Task: estimate the LC-ωPBE-D3(BJ)/SMD//B3LYP-D4 result for the cleavage of the Ge–Cl bond in Ge(OH)3-Cl by aqueous H3PO4 (associative pathway, 3 additional explicit waters, etchant concentration 1 mol/L) (remark: this method missed its lab check).
Answer: G_rel of the reactant complex (RC) at 25 °C, with the infinitely separated reactants set to zero 17.8 kJ mol⁻¹, relative Gibbs energy of TS1 (Ge-O formation, 25 °C, separated reactants taken as zero) 28.0 kJ mol⁻¹, ΔG(INT1, adduct) at 25 °C relative to separated reactants 11.8 kJ mol⁻¹, relative free energy of the second transition structure (H transfer) at 25 °C, with the sum of the isolated reactants set to zero 29.1 kJ mol⁻¹, G_rel of intermediate 2 (adduct, 25 °C, reference: reactants at infinite separation) 19.4 kJ mol⁻¹ and Gibbs energy ΔG at 25 °C of transition state 3 (germanium–chlorine bond cleavage accompanied by hydrogen transfer) referenced to infinitely separated reactants 24.8 kJ mol⁻¹

Q: What does ωB97M-V/C-PCM//B3LYP-D4 give for F⁻-induced Si–O bond scission in the SiO2 model cluster Si(OSiH3)2F-OSiH3 in water (associative pathway, 3 additional explicit waters, etchant concentration 1 mol/L) (remark: this method missed its lab check)?
A: The G_rel of the reactant complex (RC) at 25 °C, with the infinitely separated reactants set to zero is 31.6 kJ mol⁻¹, the relative Gibbs energy of TS1 (Si-F formation, 25 °C, separated reactants taken as zero) is 31.3 kJ mol⁻¹, the ΔG(INT1, adduct) at 25 °C relative to separated reactants is 1.3 kJ mol⁻¹, the G(TS2) − ΣG(isolated reactants) for the Si–O bond-forming step at 25 °C is 31.3 kJ mol⁻¹, the G_rel of intermediate 2 (adduct, 25 °C, reference: reactants at infinite separation) is 31.1 kJ mol⁻¹ and the ΔG(separated reactants → TS3) at 25 °C with 3 H transfers in TS3 is 78.2 kJ mol⁻¹.